Calculated properties

Within r²SCAN, an interstitial nitrogen atom in cubic NiAl (Pm-3m) (remark: not checked against measurements) is found to have a ΔEf relative to the most stable N site (Ni-rich limit set by E_f = 0 for a native defect) of 0.02 eV.